Calculated properties

r2SCAN+U+rVV10 gives CO5SbTi [No. 8] a volume of 16 Å³ per atom. r²SCAN gives GaScZn2 [No. 8] a volume of 17 Å³ per atom. r²SCAN gives GeO3Sr2 [No. 143] a volume of 17 Å³ per atom. r²SCAN predicts that InZr2TiN5 [Cm] has a volume of 15 Å³ per atom. r²SCAN gives B2SmTc3 [No. 191] a volume of 14 Å³ per atom. r2SCAN+rVV10 predicts that BiMnNi2 [No. 225] has a volume of 15 Å³ per atom. r²SCAN predicts that Ge3W5 [No. 140] has a volume of 15 Å³ per atom. r²SCAN gives AgNbO4 [No. 71] a volume of 13 Å³ per atom. r2SCAN+rVV10 predicts that germanium(II) oxide (GeO) [No. 63] (spin-restricted) has a volume of 16 Å³ per atom. r²SCAN gives Ge3N5Ti [No. 166] a volume of 11 Å³ per atom. r²SCAN gives B6As [Cmcm] a volume of 9 Å³ per atom. HSE gives AlBaO6RuSr [No. 216] a volume of 12 Å³ per atom. r²SCAN gives Nb3NiSi2 [P42/mmc] a volume of 15 Å³ per atom. r2SCAN+rVV10 gives FNbO4Se [No. 11] a volume of 14 Å³ per atom. r2SCAN+rVV10 predicts that AsBa2FO4 [No. 57] has a volume of 18 Å³ per atom. r2SCAN+rVV10 gives CuI6ORu2 [No. 12] a volume of 29 Å³ per atom. r²SCAN gives CuK4Sb3 [No. 24] a volume of 36 Å³ per atom. r²SCAN gives Se3SnZr [No. 62] a volume of 28 Å³ per atom. HSE predicts that K6MgPbS12Sc4 [No. 2] has a volume of 23 Å³ per atom. r²SCAN gives CuLi4N2Ni [No. 164] a volume of 11 Å³ per atom. r²SCAN predicts that As2Ca [No. 12] has a volume of 25 Å³ per atom. r²SCAN gives Ge5Sn3 [No. 147] a volume of 27 Å³ per atom. r2SCAN+U gives LiMoO3 [No. 9] a volume of 10 Å³ per atom. r²SCAN predicts that ScTi3N5 [Cm] has a volume of 11 Å³ per atom. r2SCAN+rVV10 gives Cr2GeTe3 [P21/m] a volume of 25 Å³ per atom. r2SCAN+rVV10 gives AuO6SbZn2 [No. 14] a volume of 13 Å³ per atom. r2SCAN+rVV10 gives Bi2Ir3Ta3 [No. 11] a volume of 20 Å³ per atom. r2SCAN+rVV10 gives NO7TiV [No. 33] a volume of 12 Å³ per atom. r²SCAN predicts that Ge2La3Mg3Pt [No. 189] has a volume of 24 Å³ per atom. r²SCAN predicts that Co8Ir2Pd9Sn [No. 123] has a volume of 14 Å³ per atom. r2SCAN0 gives Cs2CaCl4 [I4/mmm] a volume of 36 Å³ per atom. r2SCAN+rVV10 gives osmium pentachloride (OsCl5) [No. 2] a volume of 24 Å³ per atom.